| compound | case | method | remark | IR intensity per cell from the dynamic dipole normal to the surface [km/mol] |
|---|---|---|---|---|
| hydroxylated α-cristobalite SiO2(101) (single silanols, 4.9 OH/nm²) | band of the O-H stretch of hydrogen-bonded OH bonded to Si (the higher in wavenumber of 2 such; one mode per cell) at the reacting site before the step Ge-O-H* + Hf(NMe2)4 → Ge-O-Hf(NMe2)3* + HNMe2 (earlier: GeCl4 binds at O-H and loses Cl as HCl, then H2O replaces the grafted group's Cl with OH, releasing HCl (three times)), 1.6 nm² cell | rev-vdW-DF2 | not checked against measurements | 170 |